GGA-PBEsol predicts that trigonal In2CS (P3m1) (under biaxial strain of +1% in the (0001) plane) has a volume of 20.9 Å³ per atom.